Calculated properties

1. methylated amorphous SiO₂ as a model for SiOCH, with 2.8 Si–CH₃ nm⁻² and 1.4 OH nm⁻², reaction OH* + Hthd → thd* + H2O (Hthd = 2,2,6,6-tetramethyl-3,5-heptanedione (enol)), 1.45 nm² cell, gas at 10 Pa: transition-state theory on r²SCAN+rVV10 (remark: this method missed its lab check on sticking probabilities; a higher saddle may lie on the way; one patch of a glass that a learned potential made; the slab may have a lower form) activation energy of the reaction from the adsorbed state, from the local Arrhenius slope at 250 °C 1.88 eV, log10 A (s⁻¹), reaction from the adsorbed state, 250 °C 11.8, log10 of the forward rate constant from the adsorbed state (s⁻¹) at 250 °C -6.4, log10 of the reaction probability at 250 °C -15.9
2. a-Si₃N₄ slab terminated by NH₂ (4.3 nm⁻²) and NH (4.3 nm⁻²), reaction N-H* + MoOF4 → N-MoOF3* + HF at a full inhibitor layer of acetylacetone (enol) (bound by Hacac + NH2* → C5H7O2* + NH3; 3.4 per nm²), less one molecule per cell,, 1.16 nm² cell, gas at 10 Pa: transition-state theory on optB88-vdW//r²SCAN+rVV10 (remark: not checked against measurements; its edge-sharing tetrahedra may be unusually reactive; one patch of a glass that a learned potential made; the slab has a lower form; with estimated vibrations) activation energy of the reaction from the adsorbed state, from the local Arrhenius slope at 400 °C 1.81 eV, log10 of the forward rate constant from the adsorbed state (s⁻¹) at 400 °C -0.3, log10 of the reaction probability at 400 °C -8.5